Calculated properties

## W(C6H6)2 adsorbed on Si-terminated tetragonal WSi2(112)
detailed balance with unit sticking on rev-vdW-DF2 results
remark: this method missed its lab check on binding energies
desorption rate constant at 200 °C, log10(k/s⁻¹): 5.2
desorption rate constant at 300 °C, log10(k/s⁻¹): 7.3